Calculated properties

## IrRh$_{2}$Co$_{4}$ (Imm2, #44)
GGA-PBEsol results
density of states within about 0.4 eV of the Fermi energy: 1.343 states/eV per atom
near-E$_{F}$ spin polarization: -18.19 %
highest spin moment of any atom: 1.725 μB
mixing energy relative to Ir$_{3}$Co$_{4}$ and Rh$_{3}$Co$_{4}$ in the Imm2 structure: -2.906 meV/atom

## TiNbSb (I4mm, #107)
r²SCAN results
cell volume per atom: 18.6 A^3/atom